## the gas-phase dissociation Y(NHMe)3⁺ → Y(NHMe)2 + NHMe⁺ (rearranged)
ωB97M-V//ωB97X-D3(BJ) results
remark: not checked against measurements
ΔE_diss(0 K): 2.48 eV

## hydrogen transfer to the surface (CH2N* → HCN* + H*) on θ-CuAl2(001) with Al termination and an initial N adatom density of 8.2 nm⁻², 1.46 nm² cell
rev-vdW-DF2 results
remark: this method missed its lab check on clean surfaces' barriers; the layer has a lower arrangement that the search missed; the surface itself rearranges; the layer rearranges into a higher form than its reference, and a lower one may exist; the search may have missed a lower arrangement of the layer; may include a further rebuilding of the surface
ETS(covered) − ETS(clean), both relative to the gas phase: -0.65 eV

## gaseous MnO2F, name: fluorodioxomanganese
B2GP-PLYP-D3(BJ)//ωB97X-D3(BJ) results
remark: not checked against measurements; a ground state's spin is unsure; spin-contaminated; this method's vertical and adiabatic electronic energies are in an impossible order, so at least one is poor
vertical EA: 2.79 eV

## bare C54-phase TiSi2(001), C atom (bonded to 2 H and O, and to Si of the surface) of intact adsorbed HCHO, coverage 0.64 per nm²
PBEsol ΔSCF on r2SCAN+rVV10 geometries results
remark: its lab check passed, but had no case like this; the thin slab distorts; the surface is metastable, as it has a lower form
EB(C 1s) (EF = 0, calibrated to one experimental line): 285.65 eV

## Si(111), with one H on each top Si atom, etch step (*Si)3Si(OCH3) + HCl(g) → (*Si)2SiCl(OCH3) + *SiH (HCl breaking the Si-Si back bond), 1.15 nm² cell
r2SCAN+rVV10 results
Si-Cl distance at the transition state (a bond that the reaction forms): 2.88 Å
Si-H distance at the transition state (a bond that the reaction forms): 1.72 Å
chlorine–hydrogen separation in the transition state for the bond that breaks: 1.84 Å
TS bond distance of the Si–Si bond cleaved in the reaction: 2.77 Å
lower bound on the magnitude of the TS imaginary frequency: 525 cm-1

## HfO2(001) (monoclinic, aminated, 3.8 bridging NH2 + 3.8 bridging OH per nm²), C atom (bonded to 2 O, and to O of the surface) of intact adsorbed CO2, coverage 0.95 per nm²
r2SCAN ΔSCF on r2SCAN+rVV10 geometries results
remark: its lab check passed, but had no case like this; the surface is metastable, as it has a lower form; at best metastable, as a reacted form is lower; less sure, as electrons probably drifted into a level that the hole pulls down
BE(C 1s) relative to E_vac of the surface prior to adsorption (single-line experimental calibration): 293.59 eV

## the aqueous reaction Si(CH3)2(CH2Cl)(OSiH3) + H2O → Si(OH)(CH3)2(CH2Cl) + SiH3(OH), undissociated molecules at 1 mol/L in pure water, no explicit solvent
PBE0-D3(BJ)/SMD//B3LYP-D4 results
remark: checked against only a few measurements
Gibbs free energy of reaction at 25 °C: 8.1 kJ mol⁻¹

## Ga3AlP4 [P-43m], Hf atom occupying an Al lattice site (Hf_{Al}), an ordered alloy
HSE results
remark: this method missed its lab check
highest stable charge state: 1 e

## the aqueous cleavage of the Si-C bond of Si(OH)F2-CH3 (a cluster model of a low-k organosilicate) by two HF, 3 further explicit waters, etchant at 1 mol/L, its parts already together, an alternative to the lowest path found, associative path
PBE0-D3(BJ)/SMD//B3LYP-D4 results
remark: this method missed its lab check
free energy of activation ΔG_act (25 °C, max. rise from reactants or any prior minimum): 146.8 kJ mol⁻¹

## gas-phase reaction of (η5-C5H5)Ni(NO) with HCOOH to form Ni(HCOO)(NO) and C5H6
ωB97M-V//ωB97X-D3(BJ) results
remark: this method missed its lab check on activation energies; spin-contaminated; part of the path wasn't followed, so the barrier may be higher
enthalpy barrier at 298 K with respect to the free reactants on the singlet potential energy surface: 70.8 kJ mol⁻¹

## Al- and F-doped o-Hf0.5Zr0.5O2 (Pca2₁), Al on 6.25% of cation sites and F on 3.12% of anion sites, stress-free, one quasi-random Hf15Zr15Al2O62F2 cell, uniform polarization reversal with the polar and spacer layers swapping roles
r2SCAN+rVV10 results
remark: not checked against measurements
relative energy of the reversed state (initial state = 0, dopants not redistributed): 26.7 meV per formula unit
half the switched polarization along c: 44.5 μC/cm2

## dissociation of adsorbed SiH3Cl into SiH3* and Cl* on the Ru/Si-terminated (110) surface of CsCl-type RuSi at a F precoverage of 12.3 nm⁻², 0.97 nm² cell
optB88-vdW//rev-vdW-DF2 results
remark: the same calculation in rev-vdW-DF2 missed its lab check on clean surfaces' barriers; the surface itself rearranges; the layer rearranges into a lower form than its reference; an adsorbed state may be short-lived; it may split as it lands; the layer has a lower arrangement that the search missed; the barrier may be far too high, as the path may not begin at the reactant's lowest pose; counts from the reactant's rearranged layer; the top may be too high, as its layer is in a higher form than the reactant's; may include a further rebuilding of the surface; only an estimate, as no saddle converged
activation energy from the adsorbed reactant: 1.75 eV